{"compound": "IrLaO3(201) surface", "space_group": "Pnma", "method": "r2SCAN meta-GGA", "VBM depth below vacuum [eV]": 3.53}
{"compound": "LuInF6", "space_group": "Pmn21", "system": "(100) surface", "method": "r2SCAN meta-GGA", "VBM depth below vacuum [eV]": 9.62}